{"formula": "Y2Pt2O7", "sg": "Fd-3m", "xc": "DFT (r2SCAN)", "energy of formation [eV per atom]": -2.25}
{"formula": "Cu₂FeO₅B", "sg": "P2₁/c", "xc": "r2SCAN+U", "bulk modulus [GPa]": 147}
{"formula": "cesium metaphosphate (CsPO₃)", "sg": "Pnma", "xc": "hybrid DFT (HSE06)", "net moment [μB per atom]": 0.00}
{"formula": "HgAg₂GeTeSe₃", "sg": "Cm", "xc": "hybrid DFT (HSE06)", "calculated band gap [eV]": 0.36}
{"formula": "Ti₃Si", "sg": "P6₃/mmc", "case": "(303̄1) surface plane", "xc": "DFT (r2SCAN)", "surface energy [J/m²]": 2.06}
{"formula": "Sc3VO6", "sg": "R-3", "xc": "r2SCAN+U", "calculated band gap [eV]": 1.39}
{"formula": "CdCu₂GeTe₂S₂", "sg": "C2", "case": "(101) surface plane", "xc": "DFT (r2SCAN)", "surface energy [J/m²]": 0.40}
{"formula": "Tl-1201 (CuSr₂TlO₅)", "sg": "P4/mmm", "case": "(210) surface plane", "xc": "DFT (r2SCAN)", "surface energy [J/m²]": 0.97}
{"formula": "BeLiKH₄", "sg": "P6₃", "xc": "DFT (r2SCAN)", "mean energy to give off all its H2 [eV per molecule]": 1.29, "mass that it can give off as H2 [%]": 6.82}
{"formula": "ordered GaSn₀.₅Si₀.₅S₃", "sg": "Fdd2", "xc": "r2SCAN+rVV10", "density [g/cm³]": 3.42, "energy above competing phases [meV/atom]": 63, "cohesive energy [eV/atom]": 3.97}
{"formula": "manganese(II) fluoride (MnF₂)", "sg": "Fm3̄m", "lab value": "MnF2 (P42/mnm): formation enthalpy = -803 kJ/mol (298 K)", "xc": "r2SCAN+U", "energy of formation [eV per atom]": -2.93}
{"formula": "γ-Nb₄N₃", "xc": "DFT (PBEsol)", "volume [Å³ per atom]": 11.7}
{"formula": "MoNb₂O₆", "sg": "P2/c", "xc": "r2SCAN+U", "bulk modulus [GPa]": 187}
{"formula": "Sn₃Ti₂O₁₀", "sg": "P4̄2₁m", "xc": "hybrid DFT (HSE06)", "calculated band gap [eV]": 3.46}
{"formula": "AlCu₂BS₄", "sg": "I4̄", "xc": "DFT (r2SCAN)", "bulk modulus [GPa]": 103}
{"formula": "ScAsTe", "sg": "Pnma", "xc": "r2SCAN+rVV10", "shear modulus [GPa]": 50, "Young's modulus [GPa]": 124}